We ran SevenNet-l3i5 (machine-learned potential) on LuCu2 in Fd-3m, No. 227 and found that its arithmetic mean of the Voigt and Reuss shear moduli is 28.04 GPa, its aggregate Young's modulus Y (VRH) is 76.25 GPa, its single-crystal elastic constant C11 is 123.2 GPa, its single-crystal elastic constant C12 is 74.31 GPa, its single-crystal elastic constant C44 is 30.71 GPa and its Hill-averaged Poisson ratio is 0.360.
We ran HSE06 on K3ClBr2 in P-3m1, No. 164 (P = 1 GPa) and found that its calculated Eg is 5.88 eV.